{"compound": "the reaction Ni(Me-amd)2(g) → Ni(s) + 2 CH3NCCH2(g) + 2 HCN(g) + 3 H2(g)", "system": "Me-amd: N,N'-dimethylacetamidinate", "method": "ωB97M-V with measured sublimation enthalpies", "remark": "this method missed its lab check", "enthalpy of reaction at 298 K [eV]": 5.07}
{"compound": "reaction Mo((CH3)3CN)2Cl2(g) + 3/4 (CH3)2NNH2(g) → Mo(s) + 5/2 CH3C(CH3)NH(g) + 3/4 CH3NCH2(g) + 1/4 CH3CN(g) + 2 HCl(g)", "method": "ωB97M(2) with measured sublimation enthalpies", "remark": "the same calculation in ωB97M-V missed its lab check", "enthalpy of reaction at 298 K [eV]": 2.26}
{"compound": "reaction Ru(chd)(CO)3(g) + 6 AlH3(N(CH3)3)(g) → RuAl6(s) + C6H6(g) + 6 N(CH3)3(g) + 3 CO(g) + 10 H2(g)", "system": "chd: 1,3-cyclohexadiene", "method": "CCSD(T) with measured sublimation enthalpies and rev-vdW-DF2's formation energy of the solid", "enthalpy of reaction at 298 K [eV]": 0.06}
{"compound": "reaction MoH2Cp2(g) + 2 SiH4(g) → MoSi2(s) + 5 C2H2(g) + 5 H2(g)", "method": "CCSD(T) with measured sublimation enthalpies and rev-vdW-DF2's formation energy of the solid", "enthalpy of reaction at 298 K [eV]": 7.06}
{"compound": "reaction Ir(C2H4)2(acac)(g) + 47/4 O2(g) → Ir(s) + 9 CO2(g) + 15/2 H2O(g)", "system": "acac: acetylacetonate", "method": "ωB97M-V with measured sublimation enthalpies", "remark": "this method missed its lab check", "enthalpy of reaction at 298 K [eV]": -51.82}
{"compound": "reaction TiCpCl3(g) + 7/2 SiH4(g) → TiSi2(s) + 3/2 SiCl2(g) + 5/2 C2H4(g) + 9/2 H2(g)", "method": "CCSD(T) with measured sublimation enthalpies and rev-vdW-DF2's formation energy of the solid", "enthalpy of reaction at 298 K [eV]": 2.21}
{"compound": "reaction 3 Mo(C6H6)2(g) + 1/2 Si2H6(g) → Mo3Si(s) + 6 C6H6(g) + 3/2 H2(g)", "method": "ωB97M(2) with measured sublimation enthalpies and rev-vdW-DF2's formation energy of the solid", "remark": "the same calculation in ωB97M-V missed its lab check", "enthalpy of reaction at 298 K [eV]": -5.37}
{"compound": "the reaction Rh(acac)(CO)2(g) + 1/2 [Al(N(CH3)2)3]2(g) → RhAl(s) + CH3CCC(CH3)O(g) + 1/2 HN(CH3)2(g) + 5/2 CH3NCH2(g) + 2 CO(g) + 1/2 H2(g) + H2O(g)", "system": "acac: acetylacetonate", "method": "ωB97M(2) with measured sublimation enthalpies and rev-vdW-DF2's formation energy of the solid", "remark": "the same calculation in ωB97M-V missed its lab check", "enthalpy of reaction at 298 K [eV]": 5.02}
{"compound": "reaction Ru(acac)2(CO)2(g) + 18 H2O(g) → Ru(s) + 12 CO2(g) + 25 H2(g)", "system": "acac: acetylacetonate", "method": "ωB97M(2) with measured sublimation enthalpies", "remark": "the same calculation in ωB97M-V missed its lab check", "enthalpy of reaction at 298 K [eV]": 7.76}
{"compound": "reaction Ta(CH3)3Cl2(g) + 5 Al(CH3)3(g) → Al3Ta(s) + 3/2 Al(CH3)2Cl(g) + 1/2 AlCl(g) + 15 CH3(g)", "method": "ωB97M(2) with measured sublimation enthalpies and rev-vdW-DF2's formation energy of the solid", "remark": "the same calculation in ωB97M-V missed its lab check", "enthalpy of reaction at 298 K [eV]": 24.46}
{"compound": "reaction TiI4(g) + 3/2 [AlI3]2(g) + 13/2 H2(g) → Al3Ti(s) + 13 HI(g)", "method": "ωB97M(2) with measured sublimation enthalpies and rev-vdW-DF2's formation energy of the solid", "remark": "the same calculation in ωB97M-V missed its lab check", "enthalpy of reaction at 298 K [eV]": 12.79}
{"compound": "reaction Co(CO)3(NO)(g) + 3 SiH3Cl(g) → CoSi2(s) + SiHCl3(g) + 3 CO(g) + 4 H2(g) + NO(g)", "method": "ωB97M-V with measured sublimation enthalpies and rev-vdW-DF2's formation energy of the solid", "remark": "this method missed its lab check", "enthalpy of reaction at 298 K [eV]": -1.37}
{"compound": "reaction 2 TaCl5(g) + 11 Al(CH3)3(g) → Ta2Al(s) + 10 Al(CH3)2Cl(g) + 13 CH3(g)", "method": "ωB97M(2) with measured sublimation enthalpies and rev-vdW-DF2's formation energy of the solid", "remark": "the same calculation in ωB97M-V missed its lab check", "enthalpy of reaction at 298 K [eV]": 17.26}
{"compound": "the reaction 4 Ru(tmm)(CO)3(g) + 95/3 Al(CH3)3(g) + 16/3 H2(g) → Ru4Al13(s) + 56/3 AlH(CH3)2(g) + 8 C2H2(g) + 12 CO(g) + 173/3 CH3(g)", "system": "tmm: trimethylenemethane", "method": "CCSD(T) with measured sublimation enthalpies and rev-vdW-DF2's formation energy of the solid", "enthalpy of reaction at 298 K [eV]": 118.64}
{"compound": "reaction W(CH3)6(g) + 2 SiH3CH3(g) → WSi2(s) + C2H6(g) + 6 CH4(g)", "method": "ωB97M(2) with measured sublimation enthalpies and rev-vdW-DF2's formation energy of the solid", "remark": "the same calculation in ωB97M-V missed its lab check", "enthalpy of reaction at 298 K [eV]": -8.18}
{"compound": "the reaction Rh(C2H4)2(acac)(g) + 3/4 CH3OH(g) → Rh(s) + 2 C2H4(g) + 3/2 C2H2(g) + 11/4 CO(g) + 7/2 H2(g)", "system": "acac: acetylacetonate", "method": "CCSD(T) with measured sublimation enthalpies", "enthalpy of reaction at 298 K [eV]": 5.64}
{"compound": "the reaction 2 Ni(CH2CHCH2)Cp(g) + SiH4(g) → Ni2Si(s) + 2 CpH(g) + 2 CH3CHCH2(g)", "method": "ωB97M-V with measured sublimation enthalpies and rev-vdW-DF2's formation energy of the solid", "remark": "this method missed its lab check", "enthalpy of reaction at 298 K [eV]": -4.94}
{"compound": "the reaction 3 IrCp(CO)2(g) + 5/3 Si3H8(g) → Ir3Si5(s) + 3 CpH(g) + 6 CO(g) + 31/6 H2(g)", "method": "CCSD(T) with measured sublimation enthalpies and rev-vdW-DF2's formation energy of the solid", "enthalpy of reaction at 298 K [eV]": -3.80}
{"compound": "reaction Ir(acac)(CO)2(g) + Al(C2H5)3(g) → IrAl(s) + CH3C(O)CHCCH2(g) + 3 C2H4(g) + 2 CO(g) + H2(g) + H2O(g)", "system": "acac: acetylacetonate", "method": "CCSD(T) with measured sublimation enthalpies and rev-vdW-DF2's formation energy of the solid", "enthalpy of reaction at 298 K [eV]": 2.89}
{"compound": "reaction Pt(MeCp)(CH3)3(g) + SiH2Cl2(g) → PtSi(s) + cyclo[C(CH2)CHCHCHCH](g) + 3/2 C2H4(g) + 2 H2(g) + 2 HCl(g)", "method": "ωB97M(2) with measured sublimation enthalpies and rev-vdW-DF2's formation energy of the solid", "remark": "the same calculation in ωB97M-V missed its lab check", "enthalpy of reaction at 298 K [eV]": 1.50}
{"compound": "reaction Ru(tmm)(CO)3(g) + SiH3CH3(g) → RuSi(s) + 5/3 CH3CCH(g) + 3 CO(g) + 8/3 H2(g)", "system": "tmm: trimethylenemethane", "method": "ωB97M-V with measured sublimation enthalpies and rev-vdW-DF2's formation energy of the solid", "remark": "this method missed its lab check", "enthalpy of reaction at 298 K [eV]": 2.65}
{"compound": "overall reaction NbI5(g) + (9/2) SiH3CH3(g) = NbSi2(s) + (5/2) SiI2(g) + (27/4) H2(g) + (9/2) CH3(g)", "method": "ωB97M-V with measured sublimation enthalpies and rev-vdW-DF2's formation energy of the solid", "remark": "this method missed its lab check", "enthalpy of reaction at 298 K [eV]": 9.66}
{"compound": "reaction Ta(CH3O)5(g) + 2 SiHCl3(g) → TaSi2(s) + 5 CO(g) + 11/2 H2(g) + 6 HCl(g)", "method": "ωB97M-V with measured sublimation enthalpies and rev-vdW-DF2's formation energy of the solid", "remark": "this method missed its lab check", "enthalpy of reaction at 298 K [eV]": 11.92}
{"compound": "reaction 2 Ru(dmbd)(CO)3(g) + 9 SiH2Cl2(g) → Ru2Si3(s) + 6 SiHCl3(g) + 4 CH3CCH(g) + 6 CO(g) + 8 H2(g)", "system": "dmbd: 2,3-dimethylbutadiene", "method": "ωB97M(2) with measured sublimation enthalpies and rev-vdW-DF2's formation energy of the solid", "remark": "the same calculation in ωB97M-V missed its lab check", "enthalpy of reaction at 298 K [eV]": 7.69}
{"compound": "reaction 3 Rh(acac)(CO)2(g) + 8 SiH2I2(g) → Rh3Si4(s) + 4 SiI4(g) + 3 CH3CCH(g) + 3 CH2CO(g) + 6 CO(g) + 13/2 H2(g) + 3 H2O(g)", "system": "acac: acetylacetonate", "method": "ωB97M-V with measured sublimation enthalpies and rev-vdW-DF2's formation energy of the solid", "remark": "this method missed its lab check", "enthalpy of reaction at 298 K [eV]": 3.62}
{"compound": "reaction Ni(PF3)4(g) + 1/2 [Al(N(CH3)2)3]2(g) → NiAl(s) + 4 PF3(g) + 3 CH3NCH2(g) + 3/2 H2(g)", "method": "ωB97M(2) with measured sublimation enthalpies and rev-vdW-DF2's formation energy of the solid", "remark": "the same calculation in ωB97M-V missed its lab check", "enthalpy of reaction at 298 K [eV]": 7.67}
{"compound": "gas-to-solid reaction forming one NiSi2(s) from Ni(CO)4(g) and 2/3 Si3H8(g), with 4 CO(g) and 8/3 H2(g) as by-products", "method": "ωB97M(2) with measured sublimation enthalpies and rev-vdW-DF2's formation energy of the solid", "remark": "the same calculation in ωB97M-V missed its lab check", "enthalpy of reaction at 298 K [eV]": 2.36}